formula; system; functional; remark; result
aqueous cleavage of the Ge-Ge bond of Ge(GeH3)(OH)2-GeH3 (a cluster model of germanium) by water (helped by F⁻); 3 further explicit waters, etchant at 1 mol/L, direct path with no adduct; ωB97M-V/SMD//B3LYP-D4; this method missed its lab check; "Gibbs energy of the reactant complex relative to the separated reactants (25 °C) 12.9 kJ/mol; Gibbs energy of the first transition state relative to the separated reactants (Ge-O forms, Ge-Ge breaks and H transfer, 25 °C) 113.1 kJ/mol; Gibbs energy of the first intermediate relative to the separated reactants (with the bond broken and a new group on the center, 25 °C) 106.8 kJ/mol; Gibbs energy of the second intermediate relative to the separated reactants (with the bond broken and a new group on the center, 25 °C) 114.5 kJ/mol; Gibbs energy of the third transition state relative to the separated reactants (H transfer, 25 °C) 114.5 kJ/mol; Gibbs energy of the product complex relative to the separated reactants (25 °C) -0.5 kJ/mol"
the aqueous cleavage of the Si-N bond of SiH(NH2)2-NHSiH3 (a cluster model of hydrogen-rich nitride or polysilazane) by HF2⁻; 3 further explicit waters, etchant at 1 mol/L, associative path; DLPNO-CCSD(T)/CBS//B3LYP-D4 plus ωB97M-V/SMD solvation; this method missed its lab check; "Gibbs energy of the reactant complex relative to the separated reactants (25 °C) 29.2 kJ/mol; Gibbs energy of the first transition state relative to the separated reactants (Si-F forms, 25 °C) 40.7 kJ/mol; Gibbs energy of the first intermediate relative to the separated reactants (adduct, 25 °C) -37.0 kJ/mol; Gibbs energy of the second transition state relative to the separated reactants (Si-F forms, 25 °C) 33.2 kJ/mol; Gibbs energy of the second intermediate relative to the separated reactants (adduct, 25 °C) 6.1 kJ/mol; Gibbs energy of the third transition state relative to the separated reactants (H transfer, 25 °C) 27.0 kJ/mol"
aqueous cleavage of the Si-O bond of SiH-O at a corner of the cage Si4O6, whose other corners bear H (a cluster model of hydrogen silsesquioxane) by water; 3 further explicit waters, in pure water, associative path; PBE0-D3(BJ)/SMD//B3LYP-D4; this method missed its lab check; "Gibbs energy of the reactant complex relative to the separated reactants (25 °C) 25.6 kJ/mol; Gibbs energy of the first intermediate relative to the separated reactants (adduct, 25 °C) 21.2 kJ/mol; Gibbs energy of the second intermediate relative to the separated reactants (adduct, 25 °C) 46.6 kJ/mol; Gibbs energy of the product complex relative to the separated reactants (25 °C) -62.1 kJ/mol"
aqueous reaction of water with the InP model cluster In(OH)2(H2O)-PH2 that breaks the In–P bond; no further explicit waters, etchant at 1 mol/L, hydrolysis; LC-ωPBE-D3(BJ)/SMD//B3LYP-D4; "this method missed its lab check; includes the metal's uptake of water; the metal may hold too few waters"; "Gibbs energy of the reactant complex relative to the separated reactants (25 °C) 6.5 kJ/mol; Gibbs energy of the transition state relative to the separated reactants (In-O forms, In-P breaks and H transfer, 25 °C) 132.5 kJ/mol; Gibbs energy of the product complex relative to the separated reactants (25 °C) 42.3 kJ/mol"
the aqueous cleavage of the Hf-N bond of Hf(NH2)3-NHHf(NH2)3 (a cluster model of a nitrogen-rich nitride of Hf) by H2O2 (keeping its O-O bond); 3 further explicit waters, etchant at 1 mol/L, a path on which the metal first binds the new group; ωB97M-V/C-PCM//B3LYP-D4; "this method missed its lab check; includes the metal's uptake of water; the metal may hold too few waters; forms with a further bridge, which can be much lower, were left out"; "Gibbs energy of the reactant complex relative to the separated reactants (25 °C) -292.2 kJ/mol; Gibbs energy of the first transition state relative to the separated reactants (Hf-O forms, 25 °C) -288.2 kJ/mol; Gibbs energy of the first intermediate relative to the separated reactants (with the bond whole and a new group other than water on the metal, 25 °C) -386.3 kJ/mol; Gibbs energy of the second transition state relative to the separated reactants (Hf-O forms, 25 °C) -341.8 kJ/mol; Gibbs energy of the second intermediate relative to the separated reactants (with the bond whole and a new group other than water on the metal, 25 °C) -464.5 kJ/mol; Gibbs energy of the product complex relative to the separated reactants (25 °C) -395.6 kJ/mol"
the aqueous cleavage of the Si-O bond of SiF3-OSiH3 (a cluster model of SiO2) by HF; 3 further explicit waters, etchant at 1 mol/L, associative path; DLPNO-CCSD(T)/CBS//B3LYP-D4 plus ωB97M-V/SMD solvation; this method missed its lab check; "Gibbs energy of the reactant complex relative to the separated reactants (25 °C) 27.7 kJ/mol; Gibbs energy of the first transition state relative to the separated reactants (Si-F forms and 2 H transfers, 25 °C) 44.5 kJ/mol; Gibbs energy of the first intermediate relative to the separated reactants (adduct, 25 °C) 10.5 kJ/mol; Gibbs energy of the second transition state relative to the separated reactants (Si-O forms and H transfer, 25 °C) 33.9 kJ/mol; Gibbs energy of the second intermediate relative to the separated reactants (adduct, 25 °C) 24.1 kJ/mol; Gibbs energy of the third intermediate relative to the separated reactants (adduct, 25 °C) 9.1 kJ/mol"
the aqueous cleavage of the Si-Si bond of SiH2(OH)-Si(SiH3)3 (a cluster model of silicon) by HF; 3 further explicit waters, etchant at 1 mol/L, associative path; r2SCAN-D4/SMD//B3LYP-D4; this method missed its lab check; "Gibbs energy of the reactant complex relative to the separated reactants (25 °C) 13.7 kJ/mol; Gibbs energy of the first transition state relative to the separated reactants (Si-F forms and 2 H transfers, 25 °C) 46.8 kJ/mol; Gibbs energy of the first intermediate relative to the separated reactants (adduct, 25 °C) 41.9 kJ/mol; Gibbs energy of the second intermediate relative to the separated reactants (with the bond broken and a new group on the center, 25 °C) 36.2 kJ/mol; Gibbs energy of the product complex relative to the separated reactants (25 °C) -75.9 kJ/mol"
Zn-O cleavage step in wet etching of In, Ga, Zn or Sn oxide (e.g. IGZO or ITO) with aqueous HCl (cluster model Zn(OH)(H2O)2-OIn(OH)2(H2O)); 3 further explicit waters, etchant at 1 mol/L, its parts already together, a path on which the metal first binds the new group; ωB97M-V/C-PCM//B3LYP-D4; "this method missed its lab check; includes the metal's uptake of water; the metal may hold too few waters; forms with a further bridge, which can be much lower, were left out"; "Gibbs energy of the reactant complex relative to the separated reactants (25 °C) -61.8 kJ/mol; Gibbs energy of the first transition state relative to the separated reactants (Zn-Cl forms, 25 °C) -60.7 kJ/mol; Gibbs energy of the intermediate relative to the separated reactants (with the bond whole and a new group other than water on the metal, 25 °C) -90.3 kJ/mol; Gibbs energy of the second transition state relative to the separated reactants (Zn-O breaks, 25 °C) -67.5 kJ/mol; Gibbs energy of the product complex relative to the separated reactants (25 °C) -82.6 kJ/mol"
the aqueous cleavage of the Si-N bond of Si(OH)3-NHCH3 (a cluster model of SiCN) by acid hydrolysis with H3O⁺; 3 further explicit waters, etchant at 1 mol/L, associative path; ωB97M-V/SMD//B3LYP-D4; this method missed its lab check; "Gibbs energy of the reactant complex relative to the separated reactants (25 °C) -18.0 kJ/mol; Gibbs energy of the first transition state relative to the separated reactants (Si-O forms, 25 °C) -10.8 kJ/mol; Gibbs energy of the intermediate relative to the separated reactants (adduct, 25 °C) -19.9 kJ/mol; Gibbs energy of the second transition state relative to the separated reactants (Si-N breaks and H transfer, 25 °C) 14.8 kJ/mol; Gibbs energy of the product complex relative to the separated reactants (25 °C) -85.4 kJ/mol"
the aqueous cleavage of the Si-O bond of Si(CH3)-O at a corner of the cage Si4O6, whose other corners bear H (a cluster model of a low-k organosilicate) by water (helped by H3PO4); 3 further explicit waters, etchant at 1 mol/L, direct path with no adduct; LC-ωPBE-D3(BJ)/SMD//B3LYP-D4; this method missed its lab check; "Gibbs energy of the reactant complex relative to the separated reactants (25 °C) 22.1 kJ/mol; Gibbs energy of the transition state relative to the separated reactants (Si-O forms, Si-O breaks and 4 H transfers, 25 °C) 72.3 kJ/mol; Gibbs energy of the product complex relative to the separated reactants (25 °C) -37.8 kJ/mol"
cleavage of the Si–O bond by aqueous NH2O⁻ in the Si(OH)3-OSiH3 cluster model of SiO2; 3 further explicit waters, etchant at 1 mol/L, associative path; DLPNO-CCSD(T)/CBS//B3LYP-D4 plus ωB97M-V/SMD solvation; this method missed its lab check; "Gibbs energy of the reactant complex relative to the separated reactants (25 °C) -30.3 kJ/mol; Gibbs energy of the first transition state relative to the separated reactants (Si-O forms, 25 °C) 11.9 kJ/mol; Gibbs energy of the intermediate relative to the separated reactants (adduct, 25 °C) -3.1 kJ/mol; Gibbs energy of the second transition state relative to the separated reactants (Si-O breaks, 25 °C) 29.5 kJ/mol; Gibbs energy of the product complex relative to the separated reactants (25 °C) -8.0 kJ/mol"
aqueous cleavage of the Ge-Cl bond of Ge(OH)3-Cl by HF with H3O⁺; 3 further explicit waters, etchant at 1 mol/L, its parts already together, associative path; ωB97M-V/SMD//B3LYP-D4; this method missed its lab check; "Gibbs energy of the reactant complex relative to the separated reactants (25 °C) 27.7 kJ/mol; Gibbs energy of the first transition state relative to the separated reactants (Ge-F forms and H transfer, 25 °C) 28.7 kJ/mol; Gibbs energy of the intermediate relative to the separated reactants (adduct, 25 °C) 18.6 kJ/mol; Gibbs energy of the second transition state relative to the separated reactants (Ge-Cl breaks, 25 °C) 43.4 kJ/mol; Gibbs energy of the product complex relative to the separated reactants (25 °C) 39.8 kJ/mol"
cleavage of the Si–N bond by aqueous HF2⁻ in the Si(OH)3-NHCH3 cluster model of SiCN; 3 further explicit waters, etchant at 1 mol/L, associative path; ωB97M-V/C-PCM//B3LYP-D4; this method missed its lab check; "Gibbs energy of the reactant complex relative to the separated reactants (25 °C) 0.0 kJ/mol; Gibbs energy of the first transition state relative to the separated reactants (Si-F forms, 25 °C) 28.6 kJ/mol; Gibbs energy of the intermediate relative to the separated reactants (adduct, 25 °C) -30.3 kJ/mol; Gibbs energy of the second transition state relative to the separated reactants (Si-N breaks, 25 °C) -19.6 kJ/mol; Gibbs energy of the product complex relative to the separated reactants (25 °C) -47.0 kJ/mol"
the aqueous cleavage of the Zr-N bond of Zr(OH)3-NHZr(OH)3 (a cluster model of the oxidised surface of a nitride of Zr) by water; 3 further explicit waters, in pure water, hydrolysis; ωB97M-V/SMD//B3LYP-D4; "this method missed its lab check; includes the metal's uptake of water; the metal may hold too few waters; forms with a further bridge, which can be much lower, were left out"; "Gibbs energy of the reactant complex relative to the separated reactants (25 °C) -136.7 kJ/mol; Gibbs energy of the product complex relative to the separated reactants (25 °C) -190.1 kJ/mol"
aqueous cleavage of the Si-O bond of Si(CH=CH2)(OH)2-OSiH3 (a cluster model of a low-k film or a silane's monolayer) by HF2⁻; 3 further explicit waters, etchant at 1 mol/L, associative path; LC-ωPBE-D3(BJ)/SMD//B3LYP-D4; this method missed its lab check; "Gibbs energy of the reactant complex relative to the separated reactants (25 °C) 15.5 kJ/mol; Gibbs energy of the first transition state relative to the separated reactants (Si-F forms, 25 °C) 57.3 kJ/mol; Gibbs energy of the intermediate relative to the separated reactants (adduct, 25 °C) 44.4 kJ/mol; Gibbs energy of the second transition state relative to the separated reactants (Si-O breaks and H transfer, 25 °C) 52.6 kJ/mol; Gibbs energy of the product complex relative to the separated reactants (25 °C) 20.6 kJ/mol"
the aqueous oxidation of the Si-Si bond of SiH2F-SiH3 (a cluster model of silicon) by peracetic acid; 3 further explicit waters, etchant at 1 mol/L, multistep oxidation; ωB97M-V/SMD//B3LYP-D4; this method missed its lab check; "Gibbs energy of the reactant complex relative to the separated reactants (25 °C) 22.3 kJ/mol; Gibbs energy of the first transition state relative to the separated reactants (Si-O forms and 2 H transfers, 25 °C) 37.9 kJ/mol; Gibbs energy of the intermediate relative to the separated reactants (adduct, 25 °C) 36.0 kJ/mol; Gibbs energy of the second transition state relative to the separated reactants (Si-O forms, Si-Si breaks, O-O breaks and 2 H transfers, 25 °C) 76.2 kJ/mol; Gibbs energy of the product complex relative to the separated reactants (25 °C) -517.6 kJ/mol"
the aqueous cleavage of the Ge-Si bond of GeH(SiH3)2-SiH3 (a cluster model of SiGe) by F⁻; 3 further explicit waters, etchant at 1 mol/L, direct path with no adduct; LC-ωPBE-D3(BJ)/SMD//B3LYP-D4; this method missed its lab check; "Gibbs energy of the reactant complex relative to the separated reactants (25 °C) 35.8 kJ/mol; Gibbs energy of the first transition state relative to the separated reactants (Ge-F forms, Ge-O forms and Ge-Si breaks, 25 °C) 193.1 kJ/mol; Gibbs energy of the intermediate relative to the separated reactants (with the bond broken and a new group on the center, 25 °C) 192.0 kJ/mol; Gibbs energy of the second transition state relative to the separated reactants (H transfer, 25 °C) 188.3 kJ/mol; Gibbs energy of the product complex relative to the separated reactants (25 °C) 69.9 kJ/mol"
cleavage of the Ge–Si bond by aqueous F⁻ in the GeH3-SiH3 cluster model of SiGe; 3 further explicit waters, etchant at 1 mol/L, direct path with no adduct; ωB97M-V/C-PCM//B3LYP-D4; this method missed its lab check; "Gibbs energy of the reactant complex relative to the separated reactants (25 °C) 41.7 kJ/mol; Gibbs energy of the first intermediate relative to the separated reactants (with the bond broken and a new group on the center, 25 °C) 158.9 kJ/mol; Gibbs energy of the second intermediate relative to the separated reactants (with the bond broken and a new group on the center, 25 °C) 145.5 kJ/mol; Gibbs energy of the third transition state relative to the separated reactants (H transfer, 25 °C) 156.9 kJ/mol; Gibbs energy of the product complex relative to the separated reactants (25 °C) 44.3 kJ/mol"
aqueous oxidation of the Si-H bond of Si(NH2)3-H (a cluster model of hydrogen-rich nitride or polysilazane) by H2O2; 3 further explicit waters, etchant at 1 mol/L, multistep oxidation; LC-ωPBE-D3(BJ)/SMD//B3LYP-D4; this method missed its lab check; "Gibbs energy of the reactant complex relative to the separated reactants (25 °C) 11.8 kJ/mol; Gibbs energy of the first intermediate relative to the separated reactants (adduct, 25 °C) -12.9 kJ/mol; Gibbs energy of the second transition state relative to the separated reactants (H transfer, 25 °C) 1.2 kJ/mol; Gibbs energy of the second intermediate relative to the separated reactants (adduct, 25 °C) -4.4 kJ/mol; Gibbs energy of the third transition state relative to the separated reactants (Si-O forms, 25 °C) 51.9 kJ/mol; Gibbs energy of the third intermediate relative to the separated reactants (adduct, 25 °C) 46.2 kJ/mol"
cleavage of the SiH(OH)-Si backbond by OH⁻ in water on an edge of the H-capped Si10 cage model of Si(100); 3 further explicit waters, etchant at 1 mol/L, associative path; ωB97M-V/SMD//B3LYP-D4; this method missed its lab check; "Gibbs energy of the reactant complex relative to the separated reactants (25 °C) -20.4 kJ/mol; Gibbs energy of the first transition state relative to the separated reactants (Si-O forms and H transfer, 25 °C) 36.6 kJ/mol; Gibbs energy of the first intermediate relative to the separated reactants (adduct, 25 °C) -1.1 kJ/mol; Gibbs energy of the second transition state relative to the separated reactants (Si-Si breaks, 25 °C) 17.3 kJ/mol; Gibbs energy of the second intermediate relative to the separated reactants (with the bond broken and a new group on the center, 25 °C) -25.0 kJ/mol; Gibbs energy of the third transition state relative to the separated reactants (H transfer, 25 °C) -8.6 kJ/mol"
Si(CH3)3-OSiH3 + H2O reaction (aqueous, H3PO4-assisted, Si-O cleavage, low-k OSG cluster model); 3 further explicit waters, etchant at 1 mol/L, direct path with no adduct; PBE0-D3(BJ)/SMD//B3LYP-D4; this method missed its lab check; "Gibbs energy of the reactant complex relative to the separated reactants (25 °C) 16.2 kJ/mol; Gibbs energy of the transition state relative to the separated reactants (Si-O forms, Si-O breaks and 2 H transfers, 25 °C) 102.2 kJ/mol; Gibbs energy of the product complex relative to the separated reactants (25 °C) 26.1 kJ/mol"
aqueous cleavage of the Ti-N bond of Ti(OH)3-NHTi(OH)3 (a cluster model of the oxidised surface of a nitride of Ti) by HF2⁻ with NH4⁺; 3 further explicit waters, etchant at 1 mol/L, its parts already together, a path on which the metal first binds the new group; ωB97M-V/C-PCM//B3LYP-D4; "this method missed its lab check; includes the metal's uptake of water; the metal may hold too few waters; forms with a further bridge, which can be much lower, were left out"; "Gibbs energy of the reactant complex relative to the separated reactants (25 °C) -3.9 kJ/mol; Gibbs energy of the first transition state relative to the separated reactants (Ti-F forms and H transfer, 25 °C) -4.0 kJ/mol; Gibbs energy of the first intermediate relative to the separated reactants (with the bond whole and a new group other than water on the metal, 25 °C) -76.6 kJ/mol; Gibbs energy of the second transition state relative to the separated reactants (Ti-F forms, 25 °C) -39.4 kJ/mol; Gibbs energy of the second intermediate relative to the separated reactants (with the bond whole and a new group other than water on the metal, 25 °C) -90.2 kJ/mol; Gibbs energy of the third transition state relative to the separated reactants (Ti-N breaks, 25 °C) -66.3 kJ/mol"
Hf-O bond scission by aqueous HF2⁻ in HfF3-OSi(OH)3 (a model cluster for Hf silicate); 3 further explicit waters, etchant at 1 mol/L, a path on which the metal first binds the new group; r2SCAN-D4/SMD//B3LYP-D4; "this method missed its lab check; includes the metal's uptake of water; the metal may hold too few waters; forms with a further bridge, which can be much lower, were left out"; "Gibbs energy of the reactant complex relative to the separated reactants (25 °C) -103.4 kJ/mol; Gibbs energy of the first transition state relative to the separated reactants (Hf-F forms, 25 °C) -65.1 kJ/mol; Gibbs energy of the first intermediate relative to the separated reactants (with the bond whole and a new group other than water on the metal, 25 °C) -121.2 kJ/mol; Gibbs energy of the second transition state relative to the separated reactants (H transfer, 25 °C) -119.2 kJ/mol; Gibbs energy of the second intermediate relative to the separated reactants (with the bond whole and a new group other than water on the metal, 25 °C) -114.7 kJ/mol; Gibbs energy of the third transition state relative to the separated reactants (Hf-O breaks, 25 °C) -81.2 kJ/mol"
Si-Si scission by HF(aq) (Si model cluster: SiH(SiH3)(OH)-SiH3); 3 further explicit waters, etchant at 1 mol/L, associative path; ωB97M-V/C-PCM//B3LYP-D4; this method missed its lab check; "Gibbs energy of the reactant complex relative to the separated reactants (25 °C) 23.7 kJ/mol; Gibbs energy of the intermediate relative to the separated reactants (adduct, 25 °C) 69.2 kJ/mol; Gibbs energy of the second transition state relative to the separated reactants (Si-Si breaks and 2 H transfers, 25 °C) 96.1 kJ/mol; Gibbs energy of the product complex relative to the separated reactants (25 °C) -96.9 kJ/mol"
the aqueous oxidation of the Ge-Ge bond of Ge(GeH3)(SiH3)(OH)-GeH3 (a cluster model of SiGe) by H2O2; 3 further explicit waters, etchant at 1 mol/L, multistep oxidation; PBE0-D3(BJ)/SMD//B3LYP-D4; this method missed its lab check; "Gibbs energy of the reactant complex relative to the separated reactants (25 °C) 16.7 kJ/mol; Gibbs energy of the intermediate relative to the separated reactants (adduct, 25 °C) 110.6 kJ/mol; Gibbs energy of the second transition state relative to the separated reactants (Ge-O forms, Ge-Ge breaks, O-O breaks and H transfer, 25 °C) 134.5 kJ/mol; Gibbs energy of the product complex relative to the separated reactants (25 °C) -335.8 kJ/mol"
Cl2 oxidation of the Si–H bond of the Si model cluster SiH(SiH3)2–H in water; 3 further explicit waters, etchant at 1 mol/L, one-step oxidation; DLPNO-CCSD(T)/CBS//B3LYP-D4 plus ωB97M-V/SMD solvation; this method missed its lab check; "Gibbs energy of the reactant complex relative to the separated reactants (25 °C) 31.3 kJ/mol; Gibbs energy of the transition state relative to the separated reactants (Si-O forms, H-Cl forms, Si-H breaks, Cl-Cl breaks and 2 H transfers, 25 °C) 54.4 kJ/mol; Gibbs energy of the product complex relative to the separated reactants (25 °C) -280.0 kJ/mol"
hydrolysis of the Si–C bond of Si(OSiH3)(OH)2-CH3 (a low-k organosilicate cluster model) in aqueous solution; 3 further explicit waters, in pure water, associative path; ωB97M-V/SMD//B3LYP-D4; this method missed its lab check; "Gibbs energy of the reactant complex relative to the separated reactants (25 °C) 13.3 kJ/mol; Gibbs energy of the first intermediate relative to the separated reactants (adduct, 25 °C) 106.4 kJ/mol; Gibbs energy of the second transition state relative to the separated reactants (2 H transfers, 25 °C) 110.3 kJ/mol; Gibbs energy of the second intermediate relative to the separated reactants (adduct, 25 °C) 59.2 kJ/mol; Gibbs energy of the third transition state relative to the separated reactants (Si-C breaks and 2 H transfers, 25 °C) 199.3 kJ/mol; Gibbs energy of the product complex relative to the separated reactants (25 °C) -76.4 kJ/mol"
the aqueous cleavage of the Si-O bond of Si(CH3)(OH)2-OSiH3 (a cluster model of a low-k organosilicate) by water (helped by H2SO4); 3 further explicit waters, etchant at 1 mol/L, its parts already together, associative path; PBE0-D3(BJ)/SMD//B3LYP-D4; this method missed its lab check; "Gibbs energy of the reactant complex relative to the separated reactants (25 °C) 14.9 kJ/mol; Gibbs energy of the first transition state relative to the separated reactants (Si-O forms, 25 °C) 74.4 kJ/mol; Gibbs energy of the first intermediate relative to the separated reactants (adduct, 25 °C) 68.3 kJ/mol; Gibbs energy of the second transition state relative to the separated reactants (H transfer, 25 °C) 70.3 kJ/mol; Gibbs energy of the second intermediate relative to the separated reactants (adduct, 25 °C) 71.6 kJ/mol; Gibbs energy of the third transition state relative to the separated reactants (Si-O breaks and H transfer, 25 °C) 81.4 kJ/mol"
acid hydrolysis of the Si–C bond in SiF3-CH2SiH3 (a cluster model of SiC or SiCO) by H3O⁺ in aqueous solution; 3 further explicit waters, etchant at 1 mol/L, associative path; PBE0-D3(BJ)/SMD//B3LYP-D4; "this method missed its lab check; probably too high, as the hydronium must stay beside the bond"; "Gibbs energy of the reactant complex relative to the separated reactants (25 °C) 37.3 kJ/mol; Gibbs energy of the intermediate relative to the separated reactants (adduct, 25 °C) 67.3 kJ/mol; Gibbs energy of the second transition state relative to the separated reactants (Si-O forms, Si-C breaks and 3 H transfers, 25 °C) 179.7 kJ/mol; Gibbs energy of the product complex relative to the separated reactants (25 °C) -20.2 kJ/mol"
Ge–O bond cleavage in GeF3-OGe(OH)3 (a cluster model of GeO2) by H2O2 in aqueous solution with the reagent's O–O bond left intact; 3 further explicit waters, etchant at 1 mol/L, associative path; PBE0-D3(BJ)/SMD//B3LYP-D4; this method missed its lab check; "Gibbs energy of the reactant complex relative to the separated reactants (25 °C) 20.8 kJ/mol; Gibbs energy of the first intermediate relative to the separated reactants (adduct, 25 °C) -7.9 kJ/mol; Gibbs energy of the second intermediate relative to the separated reactants (adduct, 25 °C) -12.4 kJ/mol; Gibbs energy of the third transition state relative to the separated reactants (Ge-O forms, 25 °C) 1.1 kJ/mol; Gibbs energy of the third intermediate relative to the separated reactants (adduct, 25 °C) -11.2 kJ/mol; Gibbs energy of the fourth intermediate relative to the separated reactants (adduct, 25 °C) -25.6 kJ/mol"
aqueous silicon–hydrogen bond oxidation in the SiH(GeH3)2–H cluster model of SiGe with HO2⁻ as the oxidizing agent; 3 further explicit waters, etchant at 1 mol/L, multistep oxidation; LC-ωPBE-D3(BJ)/SMD//B3LYP-D4; this method missed its lab check; "Gibbs energy of the reactant complex relative to the separated reactants (25 °C) 20.1 kJ/mol; Gibbs energy of the first transition state relative to the separated reactants (Si-O forms, 25 °C) 36.0 kJ/mol; Gibbs energy of the intermediate relative to the separated reactants (adduct, 25 °C) 27.2 kJ/mol; Gibbs energy of the second transition state relative to the separated reactants (H-O forms, Si-H breaks, O-O breaks and H transfer, 25 °C) 113.3 kJ/mol; Gibbs energy of the product complex relative to the separated reactants (25 °C) -412.9 kJ/mol"
aqueous cleavage of the Si-Si bond of SiH3-SiH3 (a cluster model of silicon) by water (helped by NH3); 3 further explicit waters, etchant at 1 mol/L, associative path; ωB97M-V/SMD//B3LYP-D4; this method missed its lab check; "Gibbs energy of the reactant complex relative to the separated reactants (25 °C) 29.2 kJ/mol; Gibbs energy of the first transition state relative to the separated reactants (Si-O forms and H transfer, 25 °C) 77.7 kJ/mol; Gibbs energy of the first intermediate relative to the separated reactants (adduct, 25 °C) 71.7 kJ/mol; Gibbs energy of the second transition state relative to the separated reactants (Si-Si breaks, 25 °C) 80.1 kJ/mol; Gibbs energy of the second intermediate relative to the separated reactants (with the bond broken and a new group on the center, 25 °C) 63.0 kJ/mol; Gibbs energy of the third transition state relative to the separated reactants (H transfer, 25 °C) 63.0 kJ/mol"